Formula  Symmetry  System  Method  Remark  Result
MoWO4  P4/mmm  -  SevenNet-l3i5 (machine-learned potential)  -  highest zone-centre vibration of the computed cell 540.8 cm⁻¹
S2Te  C2  +2.25% shear strain between [001] and [010]  rVV10  doubtful: it relaxed to a cell whose proportions differ from the given one's by over 8%  lowest optical phonon at the zone centre (negative if imaginary) 132.9 cm⁻¹
ZnHfN2  I-42d  -  r2SCAN  -  formation energy -1.16 eV per atom
Ge11Si5  P3m1  -  r2SCAN  -  lattice constant a 3.949 Å; lattice constant c 25.93 Å; density 4.455 g/cm³; mean distance to the nearest neighbour 2.411 Å
AsBInP  Pmm2  -  LDA  without LO-TO splitting  highest zone-center phonon 608 cm⁻¹
AgO4PSr  I-4  on the lattice of CaAgPO4  r2SCAN  without LO-TO splitting  highest zone-center phonon 1044 cm⁻¹
Al4CuIr2Ni  C222  -  r2SCAN  -  density 9.729 g/cm³; mean distance to the nearest neighbour 2.527 Å; lattice constant a 5.068 Å; lattice constant b 8.062 Å; lattice constant c 5.135 Å; mean distance from the Ni site to its 8 nearest neighbours 2.542 Å
Au2Al2SSe3  C2  -  HSE06  -  theoretical band gap 2.72 eV
Cd3PbSe3Te  Pmm2  +1.5% biaxial strain in the (010) plane  HSE06  -  theoretical smallest direct gap 2.207 eV
TaNb2P3  Imm2  -  r2SCAN  -  formation energy -1.08 eV per atom
Sn5Ge2Si3  R3m  at 3 GPa  r2SCAN  without LO-TO splitting  highest zone-center phonon 375 cm⁻¹
Li2Sc3Zn  P4/mmm  -  MS-PBEl  -  formation energy -0.01 eV per atom
TiCoGe2Si2  R3m  -  SevenNet-l3i5 (machine-learned potential)  -  volume 15.9 Å³ per atom
CaCdK2Sb2  P-4m2  -  HLE17  -  electron effective mass 0.17 electron masses
Cs2TeBr4I2  I4/mmm  -  PBEsol  -  bulk modulus 11 GPa
AlCu3S4  I-42m  -  HISS  -  volume 17.9 Å³ per atom
PdTi  P4/nmm  on the lattice of TiAg  HSE06  -  density of states within about 0.2 eV of the Fermi level 0.501 states/eV per atom; mean Fermi velocity 4.643 10⁵ m/s
CdTe4Zn3  Pm  -  r2SCAN  -  formation energy -0.55 eV per atom
Al2AsGa4P5  Cm  -  GW (G₀W₀@r²SCAN)  -  theoretical band gap 2.32 eV
Hg3Se2Te  C222  -  r2SCAN  -  formation energy -0.23 eV per atom
CuFe3Ge2Ni2  Fmmm  -  HSE06  doubtful; without LO-TO splitting  highest zone-center phonon 288 cm⁻¹
Ta2W3Ru4  P-3m1  -  PBEsol  -  bulk modulus 268 GPa
Br4Ca2F2KNa  Amm2  -  PBEsol  -  shear modulus (Hill average) 10.24 GPa; Young's modulus (Hill average) 27.04 GPa; Poisson's ratio (Hill average) 0.320; longitudinal speed of sound in a polycrystal 3.530 km/s; transverse speed of sound in a polycrystal 1.816 km/s
Ba3SrO4  Cmmm  -  HSE06  -  volume 20.1 Å³ per atom